Simulation summary

formula; space group; theory; result
CuAlAt₄; I4̄, no. 82; r2SCAN+rVV10; "conduction-band density-of-states effective mass 0.21 m_e; effective density of states in the conduction band at 300 K 2.4e+18 cm⁻³; energy separation to the next conduction band 1.06 eV; hole effective mass 1.5 m_e; valence band DOS mass 3.5 m_e; 300 K effective density of valence-band states NV 1.7e+20 cm⁻³"
Mg₂GeSe₄; I4̄2m, no. 121; r2SCAN+rVV10; "conduction-band density-of-states effective mass 0.53 m_e; effective density of states in the conduction band at 300 K 9.6e+18 cm⁻³; energy separation to the next conduction band 1.75 eV; hole effective mass 0.71 m_e; valence band DOS mass 0.74 m_e; 300 K effective density of valence-band states NV 1.6e+19 cm⁻³"
Rb2NpCl6; Fm-3m; r2SCAN+rVV10; "conduction-band density-of-states effective mass 6.9 m_e; effective density of states in the conduction band at 300 K 4.6e+20 cm⁻³; gap to the next-higher conduction band in the same spin channel 0.00 eV; energy distance to the bottom of the conduction band of opposite spin 0.49 eV; hole effective mass 9.7 m_e; valence band DOS mass 8.6 m_e"
Ra2CaC6O6N6; R-3; DFT (r2SCAN); "conduction-band density-of-states effective mass 9.1 m_e; effective density of states in the conduction band at 300 K 6.9e+20 cm⁻³; energy separation to the next conduction band 0.00 eV; hole effective mass 7.9 m_e; valence band DOS mass 16 m_e; 300 K effective density of valence-band states NV 1.6e+21 cm⁻³"
Cu₂MnSnSe₃S; Cm, no. 8; DFT (r2SCAN); "conduction-band density-of-states effective mass 0.12 m_e; effective density of states in the conduction band at 300 K 1.1e+18 cm⁻³; gap to the next-higher conduction band in the same spin channel 1.18 eV; hole effective mass 1.1 m_e; valence band DOS mass 1.7 m_e; 300 K effective density of valence-band states NV 5.6e+19 cm⁻³"
C₁₆H₁₆N₂O₂S; P1̄, no. 2; r2SCAN+rVV10; "conduction-band density-of-states effective mass 5.1 m_e; effective density of states in the conduction band at 300 K 2.9e+20 cm⁻³; energy separation to the next conduction band 0.14 eV; hole effective mass 5.8 m_e; valence band DOS mass 6.6 m_e; 300 K effective density of valence-band states NV 4.2e+20 cm⁻³"